Simulation summary

compound  symmetry  case  method  remark  ¹⁸³W hyperfine tensor principal value of smallest magnitude [MHz]  principal ¹⁸³W hyperfine coupling constant (second largest in magnitude) [MHz]  ¹⁸³W principal hyperfine coupling constant of largest magnitude [MHz]
HfO₄Zr  Pc  Hf-site W neighboring Hf-site Mg, polar orthorhombic phase, Hf and Zr in alternate (001) planes, charge -2, spin 1, about C1 symmetry, nucleus: W with 7 O at 2.02 to 2.29 Å, part of the defect and with the most spin  HSE06  transition-metal guests' couplings missed their lab check; much of the isotropic part may be the PAW potential's error; the PAW potential made test molecules' isotropic parts too large; the orbital term is left out, and may be large; the isotropic part lacks core polarization; in a test radical the isotropic part was over 25% off the all-electron value  -163  -190  -194